Relaxed structures from a DFT study of Si on As's site at the Al core of the 90° Shockley partial in AlAs (F-43m)

They can include metastable forms and reference structures, such as a clean host or a free molecule. Learned potentials proposed many of the starting structures, and made any amorphous part.

The defect in the dipole's cell (Al288As287Si, charge -1), relaxed in r2SCAN:
576
Lattice="19.6482 -19.728 0.0167 22.0094 19.728 -0.0284 0 0 16.0645" pbc="T T T"
As 20.451 -16.855 0.038
Al 22.742 -16.021 0.035
As 15.685 -13.562 0.026
As 22.638 -13.56 0.019
Al 18.006 -12.737 0.023
Al 24.92 -12.692 0.006
As 10.99 -10.276 0.031
As 17.978 -10.272 0.014
Al 20.298 -9.452 0.008
As 20.339 -6.988 0.001
Al 29.545 -6.208 0.004
Al 8.629 -6.115 0.037
As 36.283 -3.789 -0.004
As 15.86 -3.7 0.001
As 8.544 -3.644 0.021
Al 3.827 -2.874 0.034
Al 10.905 -2.823 0
As 38.295 -0.434 -0.007
Al 14.476 0.647 -0.001
As 35.489 2.827 0.028
As 7.628 2.889 -0.001
Al 37.809 3.702 0.011
As 30.655 6.11 0.021
As 16.73 6.195 -0.013
As 23.635 6.176 -0.008
Al 19.043 7.003 -0.01
Al 25.973 6.987 -0.001
Al 32.994 6.962 0.007
As 19.056 9.454 -0.002
As 26.003 9.454 0.001
Al 14.461 10.23 0.008
Al 21.365 10.279 -0.004
Al 28.335 10.279 0.011
As 14.433 12.667 0.042
As 21.323 12.737 0.001
As 28.312 12.752 0.002
Al 16.723 13.497 -0.007
Al 23.634 13.56 0
As 23.525 16.019 0.001
Al 18.892 16.831 -0.003
As 3.487 -0.421 0.109
Al 1.149 0.418 0.061
Al 8.035 0.435 0.068
Al 30.654 3.624 0.054
Al 31.938 -3.019 0.169
As 32.503 -0.616 0.663
As 34.765 -0.611 1.797
Si 12.24 -3.605 1.889
As 28.821 -0.472 1.875
Al 24.377 0.426 1.924
Al 11.039 0.632 1.856
As 16.99 -16.848 2.041
Al 19.296 -16.019 2.042
As 19.177 -13.56 2.029
As 26.063 -13.517 2.001
Al 14.478 -12.77 2.033
Al 21.483 -12.736 2.025
As 14.474 -10.288 2.023
As 21.451 -10.277 2.014
As 28.334 -10.263 1.994
Al 16.806 -9.454 2.023
Al 30.651 -9.515 1.999
Al 9.822 -9.413 2.041
Al 23.755 -9.444 2.01
As 30.642 -7.09 1.999
As 16.85 -6.982 2.021
As 23.787 -6.989 2
As 9.839 -6.931 2.034
Al 19.186 -6.167 2.009
Al 26.097 -6.176 1.994
Al 12.186 -6.039 1.962
As 5.045 -3.671 2.049
As 19.33 -3.701 2.007
As 26.196 -3.718 1.979
Al 35.152 -3.04 2.021
Al 14.598 -2.899 1.969
Al 21.67 -2.865 1.99
Al 28.509 -2.929 1.987
As 15.125 -0.431 2.028
As 22.015 -0.412 1.974
Al 17.476 0.429 1.999
Al 39.338 0.427 2.016
As 4.237 2.868 2.024
As 17.743 2.881 1.993
As 24.694 2.876 1.977
As 10.916 3.026 1.977
Al 34.202 3.574 2.024
Al 20.067 3.714 1.994
Al 27.073 3.666 1.987
Al 6.486 3.769 1.99
Al 13.232 3.782 2.03
As 27.142 6.139 1.999
As 34.151 6.075 2.011
As 13.284 6.212 1.995
As 20.169 6.172 2.002
Al 8.701 7.034 1.966
Al 15.597 6.99 2.007
Al 22.49 7 2.004
Al 29.489 6.951 2.035
As 15.605 9.429 2.017
As 29.51 9.435 2.018
As 22.519 9.462 2.009
Al 17.903 10.261 2.011
Al 24.843 10.285 2.011
As 17.86 12.712 2.019
As 24.814 12.751 2.013
Al 20.154 13.548 2.011
Al 27.139 13.586 2.016
As 20.038 16.005 2.011
Al 22.327 16.844 2.006
As 22.014 19.3 2.017
Al 32.937 -6.31 2.092
Al 7.378 -2.811 2.074
Al 4.681 0.427 2.085
As 31.766 2.783 2.106
As 32.899 -3.887 2.202
As 7.088 -0.34 2.192
Al 31.07 0.402 2.345
Al 11.183 -2.89 3.929
As 11.805 -0.452 3.869
Al 27.728 0.388 3.877
As 20.448 -16.858 4.049
Al 22.742 -16.026 4.05
As 15.679 -13.575 4.037
As 22.629 -13.57 4.033
Al 18.001 -12.747 4.035
Al 24.92 -12.736 4.027
As 10.993 -10.284 4.04
As 17.977 -10.283 4.025
As 24.881 -10.288 4.016
Al 20.296 -9.459 4.02
Al 27.181 -9.482 4.007
Al 13.319 -9.413 4.029
As 20.339 -6.997 4.01
As 27.18 -7.048 4.003
As 13.334 -6.933 4
Al 29.498 -6.328 4.005
Al 22.654 -6.163 4.005
Al 15.681 -6.124 4.022
Al 8.679 -6.038 4.04
As 29.495 -3.916 3.978
As 22.784 -3.704 3.994
As 15.802 -3.646 4.014
Al 3.795 -2.879 4.045
Al 18.176 -2.871 4.012
Al 25.105 -2.876 3.986
As 3.463 -0.423 4.04
As 18.521 -0.414 4.036
As 25.404 -0.422 3.961
As 38.127 -0.424 3.96
Al 1.127 0.415 4.038
Al 20.891 0.421 3.997
Al 35.739 0.403 3.968
As 28.223 2.824 4.01
As 14.333 2.893 4.002
As 21.199 2.874 3.995
As 35.456 2.852 4.019
As 7.549 3.02 4.03
Al 16.64 3.714 4.012
Al 23.544 3.701 3.994
Al 37.794 3.688 4.01
Al 9.819 3.85 4.039
As 16.72 6.165 4.015
As 23.648 6.166 4.004
As 9.846 6.273 3.978
Al 12.154 7.026 4.008
Al 19.028 6.992 4.013
Al 25.987 6.982 4.011
Al 32.995 6.952 4.026
As 19.047 9.447 4.021
As 12.151 9.453 4.004
As 26.021 9.458 4.014
Al 14.464 10.221 4.034
Al 21.355 10.276 4.017
Al 28.354 10.3 4.023
As 21.311 12.734 4.022
As 28.355 12.789 4.019
Al 16.711 13.52 4.035
Al 23.62 13.557 4.018
As 23.499 16.015 4.018
Al 18.868 16.85 4.01
As 36.263 -3.757 4.07
As 8.685 -3.519 4.074
Al 14.07 0.451 4.061
Al 30.636 3.624 4.113
As 30.649 6.108 4.062
As 14.44 12.648 4.071
Al 31.717 -3.03 4.188
Al 8.042 0.627 4.314
As 31.218 -0.617 4.583
Al 10.345 0.631 5.486
As 28.905 -0.631 5.749
As 19.163 -13.574 6.045
Al 21.471 -12.75 6.042
Al 14.516 -12.735 6.05
As 14.495 -10.265 6.032
As 21.438 -10.29 6.03
As 28.329 -10.263 6.019
Al 23.741 -9.459 6.022
Al 30.643 -9.496 6.03
Al 9.833 -9.419 6.049
Al 16.822 -9.445 6.031
As 30.628 -7.069 6.035
As 16.865 -6.979 6.013
As 23.766 -7.006 6.015
As 9.842 -6.924 6.048
Al 19.198 -6.165 6.017
Al 26.074 -6.205 6.012
Al 12.195 -6.083 6.027
As 26.15 -3.757 6
As 4.997 -3.714 6.048
As 19.342 -3.704 6.005
Al 28.471 -3.045 5.988
Al 21.679 -2.867 6.006
Al 14.654 -2.818 6.046
As 34.824 -0.457 6.024
As 22.022 -0.417 5.994
Al 24.363 0.424 5.999
Al 39.261 0.408 6.011
As 17.749 2.866 6.013
As 24.687 2.876 6.005
As 10.976 2.965 5.975
Al 20.069 3.699 6.007
Al 27.059 3.67 6.014
Al 13.259 3.763 6.014
As 27.141 6.143 6.023
As 13.291 6.203 6.004
As 20.172 6.161 6.014
As 34.203 6.157 6.034
Al 8.699 7.032 6.001
Al 15.596 6.997 6.028
Al 22.492 6.987 6.013
As 15.606 9.438 6.044
As 22.517 9.449 6.02
As 29.513 9.447 6.037
Al 17.902 10.273 6.031
Al 24.839 10.267 6.021
As 17.857 12.723 6.046
As 24.799 12.729 6.021
Al 20.147 13.568 6.027
Al 27.119 13.556 6.021
As 20.025 16.027 6.028
Al 22.316 16.857 6.023
As 21.993 19.315 6.013
As 16.956 -16.859 6.053
Al 19.271 -16.036 6.053
As 26.056 -13.521 6.051
Al 32.925 -6.272 6.083
As 32.871 -3.848 6.147
As 12.242 -3.589 6.056
Al 35.088 -2.914 6.065
Al 7.307 -2.835 6.051
As 6.758 -0.422 6.131
Al 4.484 0.409 6.088
Al 17.371 0.419 6.056
As 31.955 2.841 6.101
As 4.212 2.87 6.05
Al 34.28 3.687 6.062
Al 6.471 3.762 6.063
Al 29.488 6.962 6.062
As 14.986 -0.358 6.167
Al 32.551 0.432 6.315
As 10.204 -0.415 7.741
As 25.58 -0.419 7.943
Al 28.049 0.347 7.907
Al 24.906 -12.707 8.045
As 17.977 -10.278 8.042
As 24.877 -10.265 8.035
Al 20.297 -9.456 8.04
Al 27.181 -9.465 8.026
Al 13.326 -9.442 8.043
As 13.367 -6.966 8.019
As 20.338 -6.992 8.029
As 27.182 -7.031 8.025
Al 29.488 -6.266 8.041
Al 15.715 -6.161 8.026
Al 22.656 -6.16 8.026
As 29.517 -3.849 8.031
As 15.851 -3.699 8.013
As 22.793 -3.698 8.016
Al 18.212 -2.878 8.017
Al 25.118 -2.852 8.009
Al 10.837 -2.805 7.955
As 18.587 -0.432 7.996
As 38.193 -0.419 8.048
Al 20.909 0.421 7.993
As 28.272 2.816 7.992
As 7.626 2.878 8.033
As 21.204 2.875 8.013
As 14.411 3.018 8.018
Al 23.544 3.706 8.014
Al 37.784 3.687 8.047
Al 9.868 3.791 7.984
Al 16.694 3.772 8.021
As 9.85 6.229 7.994
As 16.757 6.211 8.03
As 23.642 6.167 8.023
Al 12.154 7.009 8.011
Al 19.055 7.018 8.024
Al 25.98 6.974 8.03
Al 32.998 6.952 8.05
As 12.153 9.44 8.013
As 26.004 9.441 8.033
As 19.065 9.467 8.033
Al 14.451 10.254 8.048
Al 21.369 10.289 8.027
Al 28.334 10.264 8.046
As 21.32 12.746 8.03
As 28.302 12.733 8.036
Al 16.692 13.556 8.047
Al 23.629 13.564 8.029
As 23.51 16.022 8.027
Al 18.849 16.857 8.038
As 20.431 -16.862 8.064
Al 22.721 -16.03 8.067
As 15.682 -13.572 8.061
As 22.624 -13.57 8.052
Al 18.001 -12.745 8.056
As 10.992 -10.28 8.063
Al 8.614 -6.141 8.057
As 8.517 -3.68 8.067
As 36.228 -3.724 8.081
Al 3.808 -2.874 8.063
Al 31.77 -2.949 8.141
As 31.456 -0.584 8.129
As 3.454 -0.423 8.13
Al 1.113 0.41 8.07
Al 7.917 0.401 8.108
Al 35.81 0.35 8.145
As 35.468 2.827 8.062
Al 30.671 3.582 8.098
As 30.665 6.084 8.06
As 14.415 12.694 8.083
Al 13.966 0.62 8.263
Al 11.651 0.621 9.412
As 12.26 -3.582 9.901
Al 24.393 0.415 9.943
As 26.064 -13.526 10.034
As 21.446 -10.282 10.048
As 28.334 -10.261 10.027
Al 30.652 -9.501 10.035
Al 23.748 -9.448 10.046
As 30.643 -7.079 10.033
As 16.859 -6.99 10.044
As 23.776 -6.994 10.037
Al 19.194 -6.17 10.038
Al 26.084 -6.181 10.032
Al 12.194 -6.076 9.995
As 19.335 -3.705 10.032
As 26.176 -3.728 10.024
Al 21.676 -2.863 10.02
Al 28.484 -2.924 10.025
Al 14.7 -2.836 10.002
As 28.823 -0.483 10.042
As 15.286 -0.435 10.041
As 22.033 -0.413 9.994
Al 17.556 0.413 10.027
Al 39.343 0.416 10.038
As 10.971 2.947 9.97
As 17.776 2.873 10.022
As 24.706 2.87 10.012
Al 20.083 3.712 10.024
Al 27.09 3.651 10.013
Al 6.48 3.755 10.013
Al 13.232 3.818 9.99
As 27.152 6.131 10.031
As 13.299 6.247 10.03
As 20.182 6.17 10.03
Al 8.703 7.034 9.994
Al 15.606 7.014 10.033
Al 22.497 7.001 10.03
As 15.61 9.452 10.047
As 22.524 9.463 10.036
Al 17.906 10.281 10.038
Al 24.845 10.285 10.038
As 17.859 12.729 10.042
As 24.812 12.75 10.039
Al 20.152 13.561 10.038
Al 27.135 13.583 10.045
As 20.034 16.013 10.032
Al 22.321 16.847 10.033
As 22.025 19.303 10.047
As 16.982 -16.855 10.073
Al 19.285 -16.025 10.074
As 19.175 -13.565 10.062
Al 14.479 -12.774 10.069
Al 21.48 -12.741 10.059
As 14.478 -10.288 10.056
Al 16.812 -9.461 10.052
Al 9.833 -9.415 10.074
As 9.844 -6.917 10.064
Al 32.913 -6.203 10.106
As 5.034 -3.679 10.075
Al 7.359 -2.808 10.108
Al 35.106 -2.806 10.091
As 34.583 -0.432 10.094
Al 4.649 0.419 10.118
As 31.807 2.736 10.146
As 4.226 2.864 10.052
Al 34.22 3.559 10.08
As 34.158 6.07 10.052
Al 29.504 6.936 10.07
As 29.52 9.431 10.053
As 32.866 -3.763 10.171
As 7.03 -0.355 10.248
Al 31.244 0.302 10.323
As 11.806 -0.388 11.729
Al 27.676 0.4 11.949
Al 35.913 0.379 11.92
As 24.883 -10.288 12.049
Al 27.183 -9.481 12.038
As 20.34 -6.995 12.047
As 27.182 -7.048 12.038
As 13.337 -6.922 12.034
Al 29.5 -6.326 12.039
Al 15.699 -6.15 12.049
Al 22.654 -6.161 12.042
As 29.495 -3.917 12.013
As 15.812 -3.68 12.043
As 22.78 -3.703 12.034
Al 18.195 -2.875 12.037
Al 25.1 -2.877 12.027
Al 11.207 -2.779 11.969
As 25.367 -0.423 12.017
Al 14.098 0.413 11.976
Al 20.946 0.424 12.028
As 14.335 2.875 11.975
As 21.212 2.879 12.031
As 7.567 3.006 12.045
Al 16.635 3.705 12.013
Al 23.552 3.709 12.02
Al 37.804 3.697 12.049
Al 9.848 3.82 11.975
As 16.726 6.16 12.034
As 23.653 6.175 12.034
As 9.855 6.255 11.993
Al 12.154 7.039 12.026
Al 19.032 6.989 12.033
Al 25.99 6.993 12.032
As 19.053 9.443 12.04
As 12.153 9.467 12.039
As 26.026 9.468 12.042
Al 21.359 10.277 12.042
As 21.316 12.734 12.044
As 28.365 12.8 12.047
Al 23.624 13.558 12.045
As 23.504 16.016 12.042
Al 18.888 16.855 12.044
As 20.45 -16.857 12.082
Al 22.744 -16.028 12.081
As 15.693 -13.568 12.07
As 22.632 -13.571 12.067
Al 18.009 -12.742 12.068
Al 24.923 -12.737 12.055
As 10.992 -10.285 12.077
As 17.983 -10.279 12.058
Al 20.3 -9.457 12.055
Al 13.317 -9.416 12.055
Al 8.691 -6.024 12.077
As 36.275 -3.737 12.055
As 8.722 -3.503 12.081
Al 3.798 -2.879 12.074
As 3.486 -0.421 12.099
As 18.615 -0.429 12.052
As 38.267 -0.418 12.055
Al 1.151 0.417 12.07
As 28.219 2.826 12.056
As 35.495 2.84 12.071
Al 30.652 3.574 12.136
As 30.658 6.076 12.1
Al 32.997 6.945 12.057
Al 14.459 10.256 12.051
Al 28.361 10.309 12.052
As 14.433 12.691 12.07
Al 16.713 13.546 12.051
Al 31.718 -3.033 12.218
Al 8.056 0.609 12.329
As 31.25 -0.623 12.741
Al 10.397 0.666 13.41
As 28.93 -0.611 13.786
Al 13.242 3.764 13.947
As 28.339 -10.262 14.048
Al 26.088 -6.199 14.046
As 26.171 -3.75 14.038
As 19.341 -3.706 14.041
Al 28.49 -3.023 14.008
Al 21.676 -2.866 14.042
As 34.909 -0.458 13.977
As 15.107 -0.436 14.037
Al 17.482 0.418 14.039
Al 24.327 0.443 14.031
Al 39.383 0.427 14.047
As 17.738 2.872 14.035
As 24.678 2.891 14.041
As 10.966 2.989 13.969
Al 20.068 3.706 14.035
Al 27.044 3.704 14.029
As 13.294 6.2 14.022
As 20.17 6.165 14.043
Al 8.71 7.027 14.013
Al 15.597 7 14.034
Al 22.492 6.993 14.041
As 22.518 9.454 14.05
Al 17.908 10.26 14.048
As 17.871 12.706 14.047
As 16.981 -16.85 14.092
Al 19.29 -16.025 14.091
As 19.174 -13.564 14.08
As 26.066 -13.519 14.078
Al 14.517 -12.737 14.072
Al 21.481 -12.742 14.075
As 14.495 -10.267 14.057
As 21.446 -10.282 14.065
Al 23.75 -9.451 14.054
Al 30.651 -9.488 14.066
Al 9.833 -9.411 14.084
Al 16.823 -9.448 14.064
As 30.648 -7.057 14.068
As 16.865 -6.984 14.054
As 23.777 -6.998 14.051
As 9.845 -6.914 14.084
Al 32.95 -6.274 14.109
Al 19.197 -6.168 14.053
Al 12.196 -6.076 14.07
As 5.015 -3.703 14.071
As 12.241 -3.578 14.057
Al 14.664 -2.896 14.083
Al 35.149 -2.92 14.061
Al 7.335 -2.837 14.078
As 22.008 -0.415 14.054
Al 4.533 0.416 14.143
As 4.229 2.872 14.081
Al 34.305 3.68 14.08
Al 6.489 3.764 14.071
As 27.135 6.169 14.052
As 34.203 6.151 14.067
Al 29.487 6.97 14.078
As 15.606 9.442 14.056
As 29.514 9.455 14.066
Al 24.841 10.274 14.051
As 24.805 12.737 14.051
Al 20.16 13.555 14.055
Al 27.128 13.566 14.052
As 20.052 16.011 14.051
Al 22.339 16.851 14.057
As 22.074 19.312 14.067
As 32.924 -3.843 14.165
As 6.831 -0.419 14.195
As 31.968 2.813 14.171
Al 32.662 0.429 14.437
As 10.475 -0.347 15.798
Al 27.937 0.416 15.888
Al 25.119 -2.859 16.036
As 25.542 -0.412 15.964
Al 20.888 0.428 16.047
Al 35.979 0.386 15.974
As 21.189 2.88 16.049
As 28.247 2.858 16.012
As 14.319 3.025 16.031
Al 23.53 3.717 16.047
Al 9.854 3.808 15.975
Al 16.673 3.756 16.046
As 9.851 6.237 16.024
Al 12.159 6.996 16.033
As 12.158 9.427 16.045
As 24.898 -10.245 16.065
Al 13.327 -9.442 16.067
Al 27.206 -9.441 16.053
As 13.363 -6.979 16.052
As 27.231 -6.992 16.055
Al 15.703 -6.164 16.064
Al 22.658 -6.159 16.059
As 22.793 -3.695 16.05
As 29.614 -3.749 16.056
Al 18.209 -2.887 16.051
As 18.559 -0.43 16.056
